Simulation summary

[r²SCAN] Ca2SrN2(11-20) surface (P-3m1, No. 164), slab thickness = 9.8 Å: EA = 1.9 eV
[HSE] InSbTe2 (R3m, No. 160): theoretical HOMO-LUMO gap = 0.151 eV
[r2SCAN+SOC] ordered Mg0.5Hg0.5I (P63/mmc, No. 194), Cl substitutional on I, with 25% chlorine: theoretical widest band gap in the vicinity of the Fermi level = 2.945 eV, theoretical HOMO-LUMO gap = 2.945 eV
[LDA] In3Se4 (R-3m), Co substituting for In (3-fold site), 1 in 12 (remark: doubtful: it includes the strain energy of another functional's geometry): energy of substitution = 2.1 eV
[GGA-PBEsol] Ba2RuO2Se2 (C2/m): mean atomic volume = 21 Å³/atom
[HSE] Al5P2As2Sb(11-20) surface (R3m, No. 160), slab thickness = 6.0 Å: EA = 4.9 eV
[HSE] ScZrIrAg (F-43m), (110) surface, 4.7 Å film: D(E) averaged from about 0.2 eV below to about 0.2 eV above EF = 0.817 states/eV per atom
[r²SCAN] CoRuHfSc (P4mm, No. 99): shear sound speed (polycrystalline) = 2.870 km/s, elastic Debye temperature θD = 375.9 K